Computed values

Formula & Symmetry & System & Theory & Remark & Result \\
\hline
zinc-blende InP & F-43m & N on P's site, charge 0, atom: P with 4 In at 2.55 to 2.59 Å, 4.1 Å from the defect & HSE06 ΔSCF on r²SCAN geometries & such values missed their lab check, which had only other elements; one k-point can split like atoms by about 0.3 eV & P 2p core-level shift relative to the perfect crystal -0.01 eV \\
beta-trisilicon tetranitride & P6$_{3}$/m & P$_\text{Si}$–H$_\text{i}$ complex, charge 0, atom: P with 3 N at 1.73 to 1.79 Å, part of the defect & r²SCAN ΔSCF & such values missed their lab check, which had only other elements & P 2p core-level binding energy shift relative to substitutional P on the Si site in charge state +1 -2.76 eV; P 2p initial-state CLS vs. P_Si (q = +1) -2.70 eV; final-state component of the P 2p CLS (vs. P_Si with q = +1) -0.06 eV \\
gallium monophosphide & - & Cl$_\text{P}$ center, charge +2, atom: P with 4 Ga at 2.31 to 2.39 Å, 3.9 Å from the defect & PBEsol ΔSCF on r²SCAN geometries & such values missed their lab check, which had only other elements & P 2p core-level shift relative to the perfect crystal 0.63 eV \\
low quartz (silicon(IV) oxide) & - & P$_\text{O}$ center, charge -1, atom: P with 2 Si at 2.09 to 2.10 Å, part of the defect & PBEsol ΔSCF on r²SCAN geometries & such values missed their lab check, which had only other elements & P 2p core-level binding energy shift relative to substitutional P on the Si site in charge state +1 -10.04 eV \\
gallium mononitride & - & Ge$_\text{Ga}$–P$_\text{N}$ complex, charge +1, atom: P with 1 Ge at 2.18 Å and 3 Ga at 2.22 to 2.23 Å, part of the defect & r²SCAN ΔSCF & such values missed their lab check, which had only other elements & P 2p core-level binding energy shift relative to substitutional P on the Ga site in charge state +2 -5.25 eV; P 2p initial-state CLS vs. P_Ga (q = +2) -4.79 eV; final-state component of the P 2p CLS (vs. P_Ga with q = +2) -0.46 eV \\
sinoite (disilicon dinitride oxide) & - & F$_\text{O}$–P$_\text{Si}$ complex, charge -2, atom: P with 2 N at 1.78 to 1.81 Å and 1 Si at 2.25 Å, part of the defect & HSE06 ΔSCF on r²SCAN geometries & such values missed their lab check, which had only other elements & P 2p core-level binding energy shift relative to substitutional P on the Si site in charge state +1 -7.42 eV \\
4H-carborundum & - & F$_\text{C}$–P$_\text{Si}$ complex, 4H polytype, charge +2, on the C site with 4 Si at 1.89 Å and the Si site with 4 C at 1.89 to 1.90 Å, atom: P with 3 C at 1.83 to 1.87 Å, part of the defect & PBEsol ΔSCF on r²SCAN geometries & such values missed their lab check, which had only other elements & P 2p core-level binding energy shift relative to substitutional P on the Si site in charge state +1 -1.33 eV \\